{"formula": "zinc blende HgSe", "sg": "F4̄3m, cubic", "case": "(001) biaxial strain, ε_∥ = +2.4%, ε_⊥ = 0", "xc": "Stillinger-Weber (force field)", "energy relative to the unstrained cell [meV/atom]": 10.96, "mean in-plane stress, positive in tension [GPa]": 2.489}
{"formula": "perovskite BaSnO₃", "case": "(111) biaxial strain, ε_∥ = +3%, ε_⊥ = 0", "xc": "PET-MAD-S 1.6 (machine-learned potential)", "energy relative to the unstrained cell [meV/atom]": 27.23, "mean in-plane stress, positive in tension [GPa]": 9.637}
{"formula": "ordered In₀.₅Ga₀.₅N", "sg": "P3m1, trigonal", "case": "uniaxial [11̄00] strain of +2.4%, laterally clamped", "xc": "PET-MAD-S 1.6 (machine-learned potential)", "energy relative to the unstrained cell [meV/atom]": 5.934, "uniaxial stress, positive in tension [GPa]": 5.878}
{"formula": "ordered In₀.₇₅Ga₀.₂₅Se₀.₅S₀.₅", "sg": "P3m1, trigonal", "case": "under biaxial strain of -1.2% in the (0001) plane", "xc": "PET-OMat-S+D3(BJ) (machine-learned potential)", "energy relative to the unstrained cell [meV/atom]": 2.146, "mean in-plane stress, positive in tension [GPa]": -1.116}
{"formula": "RbCdGeAs2", "sg": "P-1", "case": "-1.2% uniaxial strain along [100]", "xc": "PET-MAD-S 1.6 (machine-learned potential)", "energy relative to the unstrained cell [meV/atom]": 0.382, "uniaxial stress, positive in tension [GPa]": -0.370}
{"formula": "ordered Ge₀.₇₅Sn₀.₂₅", "sg": "R3m, rhombohedral", "case": "-1.5% strain applied along the [112̄0] axis", "xc": "GFN1-xTB (tight binding)", "energy relative to the unstrained cell [meV/atom]": 1.388, "uniaxial stress, positive in tension [GPa]": -1.071}
{"formula": "ordered In₀.₅Ga₀.₂₅Al₀.₂₅N", "sg": "Pc, monoclinic", "case": "(001) biaxial strain, ε_∥ = +1.6%, ε_⊥ = 0", "xc": "PBE", "energy relative to the unstrained cell [meV/atom]": 7.660, "mean in-plane stress, positive in tension [GPa]": 5.507}
{"formula": "rutile-type ZrO₂", "sg": "P4₂/mnm, tetragonal", "case": "(001) biaxial strain, ε_∥ = +1%, ε_⊥ = 0", "xc": "PBEsol", "energy relative to the unstrained cell [meV/atom]": 3.004, "mean in-plane stress, positive in tension [GPa]": 4.154}
{"formula": "ordered In₀.₅Ga₀.₅AlO₃", "sg": "R3, rhombohedral", "case": "uniaxial [112̄0] strain of +3%, laterally clamped", "xc": "PBE", "energy relative to the unstrained cell [meV/atom]": 9.413, "uniaxial stress, positive in tension [GPa]": 10.18}
{"formula": "TiPdSi₂", "sg": "Pmn2₁, orthorhombic", "case": "+3% strain applied along the [100] axis", "xc": "PET-MAD-S 1.6 (machine-learned potential)", "energy relative to the unstrained cell [meV/atom]": 4.591, "uniaxial stress, positive in tension [GPa]": 3.437}
{"formula": "ordered In₀.₂₅Ga₀.₇₅P₀.₂₅As₀.₇₅", "sg": "Pmm2, orthorhombic", "case": "-3% strain applied along the [010] axis", "xc": "PET-OMAD-S (machine-learned potential)", "energy relative to the unstrained cell [meV/atom]": 6.418, "uniaxial stress, positive in tension [GPa]": -3.019}
{"formula": "InZnSiN3", "sg": "Cc", "case": "+2.4% biaxial strain in the (001) plane, other dimensions held", "xc": "r²SCAN", "energy relative to the unstrained cell [meV/atom]": 17.23, "mean in-plane stress, positive in tension [GPa]": 9.430}